DFT results

DFT-LDA run on Mo3Se8Ta (Pmm2) finished: density of electronic states g(E) within roughly 0.4 eV on either side of the Fermi level = 0.331 states/eV per atom
HSE06 hybrid DFT run on AgMgPdPt (Pmmm) finished: density of electronic states g(E) within roughly 0.4 eV on either side of the Fermi level = 0.273 states/eV per atom
HSE06 hybrid DFT run on Ag3AlCa2Sn4 (C222), Ge_Sn center (site 3 of 3), 1 in every 12 substituted finished: density of electronic states g(E) within roughly 0.4 eV on either side of the Fermi level = 0.183 states/eV per atom
SOGGA run on FeNTi3 (Cmcm) finished: density of electronic states g(E) within roughly 0.4 eV on either side of the Fermi level = 0.771 states/eV per atom
HSEsol run on Mo5Nb3 (Im-3m), Zr_Nb center, 1 in every 12 substituted finished: density of electronic states g(E) within roughly 0.4 eV on either side of the Fermi level = 0.477 states/eV per atom
r2SCAN+SOC run on CoGa10NiSc2 (P4/mmm), V_Ga× center (next to 7 Ga, 2 Ni and 2 Sc), 28 atoms per supercell finished: density of electronic states g(E) within roughly 0.4 eV on either side of the Fermi level = 0.310 states/eV per atom
DFT (PBEsol) run on La3PSe2 (Immm) finished: density of electronic states g(E) within roughly 0.4 eV on either side of the Fermi level = 0.460 states/eV per atom
DFT-LDA run on Zr4VCN4 (P1), neutral N vacancy (site 4 of 4), 30-atom cell finished: density of electronic states g(E) within roughly 0.4 eV on either side of the Fermi level = 0.423 states/eV per atom